First-principles data

Task: estimate the HSE result for lead bismuth vanadium oxide (PbBi7V8O32) in P1.
Answer: theoretical band gap with spin-orbit coupling 1.99 eV

Q: What does HSE give for Ga8Ti7RuO28 in P1?
A: The theoretical band gap with spin-orbit coupling is 2.87 eV, the density is 4.32 g/cm³ and the energy above competing phases is 114 meV/atom.

Q: What does HSE give for ordered Mg0.875Cd0.125CuP in P-4m2?
A: The theoretical band gap with spin-orbit coupling is 1.23 eV.

Q: What does HSEsol give for Ba17HgSb6(BO3)6 in P31m?
A: The theoretical band gap with spin-orbit coupling is 1.67 eV, the density is 5.22 g/cm³ and the energy above competing phases is 16 meV/atom.

Task: estimate the HSE result for Lu16Ti15TeO56 in R-3m.
Answer: theoretical band gap with spin-orbit coupling 2.17 eV

Task: estimate the r2SCANh result for magnesium beryllium indium sulfide (Mg7Be8InS16) in P2.
Answer: theoretical band gap with spin-orbit coupling 1.35 eV, density 2.45 g/cm³ and energy above competing phases 100 meV/atom

Q: What does r2SCANh give for CuZn7Al7GeP8S8 in Cm?
A: The theoretical band gap with spin-orbit coupling is 1.56 eV, the density is 3.37 g/cm³ and the energy above competing phases is 20 meV/atom.

Task: estimate the r2SCANh result for Te15SeO48 in R-3.
Answer: theoretical band gap with spin-orbit coupling 2.76 eV, density 6.36 g/cm³ and energy above competing phases 27 meV/atom

Q: What does HSE give for strontium hafnium titanium oxide (Sr4HfTi2O10) in P21?
A: The theoretical band gap with spin-orbit coupling is 4.01 eV, the density is 5.82 g/cm³ and the energy above competing phases is 20 meV/atom.

Q: What does r2SCAN+U give for Mg4Fe8(SO4)7(SeO4)F8 in P1?
A: The theoretical band gap with spin-orbit coupling is 2.84 eV.

Task: estimate the HSE result for barium rhodium niobium oxide (Ba2RhNbO6) in Fm-3m.
Answer: theoretical band gap with spin-orbit coupling 2.81 eV and energy above competing phases 12 meV/atom

Q: What does HSE give for Ga2AlTaSb2O12 in P2/c?
A: The theoretical band gap with spin-orbit coupling is 3.81 eV.

Task: estimate the r2SCANh result for Ba24RhN7F24 in Cm.
Answer: theoretical band gap with spin-orbit coupling 2.03 eV, density 5.08 g/cm³ and energy above competing phases 66 meV/atom

Q: What does HSE give for CuMg31V15WO72 in P3?
A: The theoretical band gap with spin-orbit coupling is 2.03 eV.

Task: estimate the HSE result for Li4Ho3ScTe8 in P-3m1 (remark: 4f levels left out).
Answer: theoretical band gap with spin-orbit coupling 1.10 eV

Task: estimate the r2SCANh result for Zn16Sn7TeO32 in C2/m.
Answer: theoretical band gap with spin-orbit coupling 1.78 eV, density 6.44 g/cm³ and energy above competing phases 49 meV/atom

Q: What does HSE give for ordered NaAgGa0.25Al1.75O4 in P1?
A: The theoretical band gap with spin-orbit coupling is 3.13 eV.

Task: estimate the r2SCANh result for calcium zirconium carbide (Ca11ZrC24) in C2/m.
Answer: theoretical band gap with spin-orbit coupling 1.16 eV and energy above competing phases 124 meV/atom

Q: What does HSE give for Hg18GeS20 in P-42m?
A: The theoretical band gap with spin-orbit coupling is 0.62 eV.

Task: estimate the HSE result for CaMg9Si10As20 in C2.
Answer: theoretical band gap with spin-orbit coupling 1.74 eV

Task: estimate the HSE result for Li4TaSb11O32 in Fmmm.
Answer: theoretical band gap with spin-orbit coupling 2.69 eV, density 6.40 g/cm³ and energy above competing phases 35 meV/atom

Task: estimate the r2SCANh result for W4PoTe11O48 in P-1.
Answer: theoretical band gap with spin-orbit coupling 2.60 eV, density 6.87 g/cm³ and energy above competing phases 43 meV/atom

Q: What does HSE give for PdAl16Ti7O40 in Pmm2?
A: The theoretical band gap with spin-orbit coupling is 3.14 eV, the density is 3.87 g/cm³ and the energy above competing phases is 39 meV/atom.

Q: What does B3LYP give for Zn8Be8Ge15WN32 in P-4?
A: The theoretical band gap with spin-orbit coupling is 1.22 eV, the density is 5.67 g/cm³ and the energy above competing phases is 87 meV/atom.